DFT results

Within PBEsol, Li2AuGe [F-43m] is found to have a density of states within about 0.2 eV of the Fermi energy of 0.256 states/eV per atom, a mean carrier speed at the Fermi energy of 9.759 10⁵ m/s, a Voigt–Reuss–Hill shear modulus of 35.81 GPa, a Hill-averaged Young's modulus of 92.17 GPa, an elastic stiffness constant C11 of 90.33 GPa and an elastic stiffness constant C12 of 62.90 GPa.